Computed values

Calculations on Sc₂Y (#191) with GGA-PBEsol (remark: doubtful) yield a phonon contribution to the basal-plane electrical resistivity at 300 K of 80.72 micro-ohm cm, a c-axis electron-phonon resistivity at 300 K of 68.98 micro-ohm cm, a λep of 0.714 and an electron mean free path (EMFP) at 300 K of 1.491 nm.

Calculations on CoAuSn₂ (#164) with r²SCAN yield a phonon contribution to the basal-plane electrical resistivity at 300 K of 8.476 micro-ohm cm, a c-axis electron-phonon resistivity at 300 K of 33.51 micro-ohm cm, a λep of 0.350 and an electron mean free path (EMFP) at 300 K of 9.643 nm.